Q: What does HSE06 ΔSCF give for an O atom (bonded to 1 H at 1.00 Å, 1 Zn at 1.87 Å and 1 In at 2.03 Å; bonded to the added H; 5.1 Å into the amorphous InGaZnO4 from the interface) at W on Ga's site with added H (charge +4; 5.9 Å into the amorphous InGaZnO4 from the interface) in a stack of amorphous SiO2 on amorphous InGaZnO4 (model 2) (remark: atoms' shifts narrowly missed their lab check; one small model of the interface; includes a wider rearrangement of the stack)?
A: The ΔBE (O 1s, same atom, with defect minus without) is 2.12 eV.

Q: What does LAK ΔSCF on r2SCAN geometries give for an O atom (neighbours Ga at 1.86 Å (which has 4 O), In at 2.04 Å (5 O), In at 2.13 Å (6 O); 3.12 Å from the defect) at an O vacancy holding one H (charge -1; as H on metal; the missing O was bonded to 2 In and 1 Ga; nearest metals In at 1.8 Å, In at 2.2 Å, Ga at 2.9 Å, Ga at 3.2 Å and Ga at 3.2 Å) in amorphous In-Ga oxide (In:Ga = 2:1) (remark: not checked against measurements; a learned potential made the glass; it may ionize in a larger cell; metals trap two of the electrons, and in HSE06 such forms are almost never as stable as charge +1; without the cell's charged background, about 0.2 eV higher per unit of positive charge)?
A: The O 1s chemical shift in binding energy, referenced to the average of all O sites in the defect-free film is 0.04 eV.